Computed values

We ran rev-vdW-DF2 on the band of the Si-O stretch of OH bonded to Si (one mode per cell) at the reacting site before the step O-H* + SiMe3(NMe2) → O-SiMe3* + HNMe2 on Si(100)-(2×1) with coadsorbed OH and H (one pair per dimer, all OH along one edge of the dimer row) (1.2 nm² surface cell) (remark: not checked against measurements) and found that its infrared band strength per cell for out-of-plane polarisation is 56 km/mol.

We ran rev-vdW-DF2 on the band of the symmetric C-H stretch of CH3 bonded to Si (3 modes per cell) at the reacting site after the step N-H* + SiMe3(NMe2) → N-SiMe3* + HNMe2 on α-cristobalite SiO2(101) with 4.9 NH2 per nm² (1.6 nm² cell) (remark: not checked against measurements; one of several forms of this termination; the product may have lower forms) and found that its infrared band strength per cell for out-of-plane polarisation is 7.6 km/mol.